r2SCAN predicts that the Mössbauer hyperfine parameters of 193Ir in tetragonal SrMg$_2$IrGa (P4/mmm, no. 123) has an Ir IS vs. Ir metal of 0.78 mm/s.